Calculated properties

formula & space group & case & functional & remark & density of states within about 0.4 eV of the Fermi level [states/eV per atom] \\
\hline
orthorhombic CdCu$_{2}$Yb$_{5}$ & Fmmm & substitutional Ta impurity at the Yb site (3-fold site), 1-in-20 replacement & r2SCAN & doubtful & 0.650 \\
monoclinic Sb$_{5}$Sc$_{6}$Se & C2/m & neutral missing Sb atom (site 1 of 3), 36-atom supercell & r2SCAN & - & 0.355 \\
NbNi4Al5 & P4/mmm & neutral Al vacancy (site 3 of 3), 40-atom cell & r2SCAN & - & 0.459 \\
tetragonal Ba$_{3}$KNb$_{4}$O$_{12}$ & P4/mmm & - & vdW-DF-cx & - & 0.225 \\
tetragonal AgBaO$_{2}$ & P4/mmm & neutral missing Ba atom, 32-atom supercell & WC & - & 0.665 \\
trigonal HfSeTe & P3m1 & - & LDA & - & 0.234 \\
cubic Cr$_{3}$Ir & Pm-3n & substitutional Bi impurity at the Ir site, 1-in-8 replacement & r2SCAN+rVV10+SOC & - & 1.191 \\
rhombohedral N$_{8}$Y$_{5}$Zr$_{3}$ & R-3m & - & HSE06 & - & 0.184 \\